| Crystal | Symmetry | Method | Result | lab value |
|---|---|---|---|---|
| Na2TiF6 | P321 | HSE | theoretical least direct gap 7.30 eV; density 2.71 g/cm³; energy above competing phases -66 meV/atom | Na2TiF6 (hexagonal, P-3m1): density = 2.78 g/cm³ |
| chalcopyrite BeSiP2 | - | HSE | theoretical least direct gap 1.85 eV; density 2.48 g/cm³; energy above competing phases -148 meV/atom | - |
| perovskite TcCaO3 | - | r²SCAN | theoretical least direct gap 1.39 eV | - |
| sinoite (Si2ON2) | - | HSE | theoretical least direct gap 6.61 eV | - |